4H-CSi, Cu-on-Si substitution (CuSi), 4H, hexagonal Si site, charge state -2, 1 unpaired electron, defect concentration 1×10²⁰ cm⁻³, free-carrier scattering neglected | HSE06 (partly with r2SCAN force constants) + T-matrix and Boltzmann transport (remark: the same calculation in r2SCAN missed its lab check on dopants that give free carriers; the defect's scattering is probably a little low; leaves out scattering by the defect's spin or reorientation; rough, as its electronic state depends on the k-points) | 300 K lattice thermal conductivity k$_{⊥c}$: 166 W m-1 K-1 | lattice thermal conductivity along the c axis at 300 K: 153 W m-1 K-1